{"formula": "intermediate in the aqueous cleavage of the Sn-N bond of SnF3-NHSn(OH)3 (a cluster model of the oxidised surface of a nitride of Sn) by F⁻", "case": "3 further explicit waters, etchant at 1 mol/L, a path on which the metal first binds the new group; at this point: with the bond whole and a new group other than water on the metal", "xc": "ωB97M-V/SMD//B3LYP-D4", "Wiberg bond index of the Sn–N bond to the leaving group": 0.48, "q_IAO(central Sn) [e]": 2.06, "IAO charge q(N) of the leaving atom [e]": -0.96, "WBI(Sn–O, new bond)": 0.52}